r2SCAN run on WTiSiGe3 (C2) finished: V/N = 15.1 A^3/atom
LDA run on SnMn4Mg4Si2Ge (I4mm) finished: V/N = 15.6 A^3/atom
PBEsol run on Sr3BeN2O (P4/mmm) finished: theoretical Eg = 1.05 eV
rMS-RPBEl run on Sn2Se3Te (P-6m2) (remark: doubtful: it includes the strain energy of another functional's geometry) finished: heat of formation = -0.01 eV/atom